HSE06 gives Ag9Cu (110) (space group P4/m) (13.5 Å film) (remark: doubtful: it includes the strain energy of another functional's geometry) a surface energy of 1.0 J/m².
HSE06 predicts that Hf4ScZn5 (110) (space group P4/mmm) (9.2 Å film) has a calculated band gap of 0.0 eV.